We ran PET-MAD-S 1.6 (machine-learned potential) on Sr4CuCoN4 [C2/m, No. 12] ((001) biaxial strain, ε = -0.5%) and found that its mean atomic volume is 18.3 Å³/atom.